Simulation summary

HSE06 gives Ag_ad on free-standing ML 2H-WSe₂ a stable charge state at midgap Fermi level of 0.00 e, a maximum stable charge state of 1 e and a minimum stable charge state of 0.00 e.
r2SCAN predicts that one added water molecule (whole or as two hydroxyls) in amorphous In-Ga-Zn oxide (In:Ga:Zn = 1:3:6) (at a site beside a void where it rests at charge 0 as two hydroxyls, with O bonded to Ga at 1.93 Å, Zn at 2.18 Å, In at 2.28 Å, and O bonded to Zn at 2.00 Å, Zn at 2.08 Å, Ga at 2.12 Å) (remark: a learned potential made the glass; not checked against measurements, and a related check on crystals missed; one site in one model) has an energy difference ΔE (two hydroxyls minus intact molecule) of -0.26 eV.
r2SCAN predicts that Al replacing Si in zinc-blende GeSi has a Bader charge on Al for defect charge state q = -1 of 1.98 e.
PBE0-D3(BJ)/SMD//B3LYP-D4 gives Ge-H oxidation of GeH(GeH₃)₂-H (Ge cluster model) by CH3COOOH(aq) (concerted oxidation with 3 additional explicit waters, etchant concentration 1 mol L⁻¹) (remark: this method missed its lab check; B3LYP-D4 and ωB97M-V disagree, so the saddle may be misplaced; ωB97M-V's barriers for Ge and SiGe are far above those from measured etch rates) a ΔG‡(25 °C, largest rise from reactants or any earlier minimum) of 96.1 kJ/mol and a log10 of the Eyring rate constant per bond (s⁻¹) at 25 °C and 1 M etchant of -4.0.
HSE06 gives Ga on Si's site next to N on Si's site in diamond cubic Si [Fd-3m] (in its lowest form at each charge) a hydrostatic strain-induced shift in formation energy for charge state q = 0 at ΔV/V = -1.5% of -195 meV, a hydrostatic strain-induced shift in formation energy for charge state q = 0 at ΔV/V = +1.5% of 154 meV, a strain-induced change in formation energy of the defect in charge state 0, most favourable orientation, (001) biaxial strain of +2% of 232 meV, a formation enthalpy change of the defect in charge state 0 with uniaxial loading along [110] to -1% strain, preferred orientation of -92 meV and a formation enthalpy change of the defect in charge state 0 with uniaxial loading along [110] to +1% strain, preferred orientation of 29 meV.
PBEsol + Boltzmann transport with a constant mean free path gives Ca₂Cu₆P₅ [I4/mmm] (crystal structure from r2SCAN) (remark: not checked against measurements) a [ρ(B) − ρ(0)]/ρ(0) (orbital, B ⊥ J, mean of three axes, Bλ = 100 T nm) of 3.6 %, a [ρ(B) − ρ(0)]/ρ(0) (orbital, B ⊥ J, mean of three axes, Bλ = 1000 T nm) of 80 %, a longitudinal orbital MR ratio [ρ(B) − ρ(0)]/ρ(0) at Bℓ = 100 T nm, three-axis mean of 0.87 % and a longitudinal orbital MR ratio [ρ(B) − ρ(0)]/ρ(0) at Bℓ = 1000 T nm, three-axis mean of 17 %.
ωB97X-D3(BJ) predicts that the reactant complex of the gas-phase abstraction Ir(MeCp)(cod) + OH → Ir(cyclo[CH2CH2CHCHCH2CHCHCH])(MeCp) + H2O (doublet; cod: 1,5-cyclooctadiene) has a length of the C–H bond that is cleaved in the reaction of 1.10 Å, a Mayer bond order for the carbon–hydrogen bond that undergoes cleavage in the reaction of 0.94, an O–H distance (bond formed in the reaction) of 2.99 Å and a Mayer bond order of the O–H bond formed in the reaction of 0.00.
PBEsol + Boltzmann transport with a constant mean free path predicts that NaZnSb [P4/nmm] (crystal structure from r2SCAN) (remark: the same calculation in r2SCAN missed its lab check; it has a gap, or nearly one, in some functional, so may be no metal; so anisotropic that a polycrystal's value can lie far from the mean) has an apparent carrier concentration from the magnitude of the mean Hall coefficient at 295 K of 0.0632 ×10²² cm⁻³ and a Hall mobility μ_H at 295 K per nanometer of mean free path of 11.5 cm2/V·s.